DFT results

r2SCAN+D3(BJ) run on monoclinic MgH₄O₂Br₂ (C2/m), with the lattice vectors of MgH₄O₂I₂ finished: lowest optical phonon at the zone centre (negative if imaginary) = 28.13 cm⁻¹, mean electronic relative permittivity = 2.320, long-wavelength refractive index (mean over directions) = 1.523
PET-MAD-S 1.6 (machine-learned potential) run on In2GaNAs2 (I-4m2) finished: shear modulus (Hill average) = 37.17 GPa, Young's modulus (Hill average) = 96.08 GPa, elastic constant C11 = 139.6 GPa, elastic constant C12 = 33.81 GPa, elastic constant C13 = 60.10 GPa, elastic constant C33 = 107.6 GPa
PET-OMat-S+D3(BJ) (machine-learned potential) run on K2ThI6 (P-31m) finished: formation energy = -1.6 eV/atom
PET-OMAD-S (machine-learned potential) run on trigonal Pb₂BO₃Br (P321) finished: elastic constant C44 = 12.41 GPa, Poisson's ratio (Hill average) = 0.302, longitudinal speed of sound in a polycrystal = 2.779 km/s, transverse speed of sound in a polycrystal = 1.479 km/s, elastic Debye temperature = 180.1 K
HSE06 hybrid DFT run on tetragonal AgPtBa₂N (P4/mmm) finished: formation energy = -0.5 eV/atom
r2SCAN meta-GGA run on InBi (P4/nmm) (remark: doubtful: it relaxed to a cell whose proportions differ from the given one's by over 8%) finished: lowest optical phonon at the zone centre (negative if imaginary) = 40.87 cm⁻¹
r2SCAN+D4 run on rhombohedral Sr₂LiO₆I (R-3) finished: calculated smallest direct gap = 3.511 eV
DFT (PBEsol) run on Sr2Cu (I4/mcm) finished: lowest optical phonon at the zone centre (negative if imaginary) = -44.08 cm⁻¹